Ag2BeSiO4 (space group #29) was studied in r²SCAN, where its volume equals 11 Å³ per atom.
Within r2SCAN+U+rVV10, CsPbVI6 (space group #1) is found to have a volume of 40 Å³ per atom.
Within r²SCAN, MnCu4Ga (space group #65) is found to have a volume of 12 Å³ per atom.
KNa2AgO2 (space group #58) was studied in r²SCAN, where its volume equals 18 Å³ per atom.
Within r²SCAN, LaMg9Pt2 (space group #141) is found to have a volume of 21 Å³ per atom.
CsCaYF6 (space group #74) was studied in r²SCAN, where its volume equals 22 Å³ per atom.
LiPuAsO (space group #129) was studied in r²SCAN, where its volume equals 17 Å³ per atom.
C14H4N4O2S2 (space group #14) was studied in r2SCAN+rVV10, where its volume equals 11 Å³ per atom.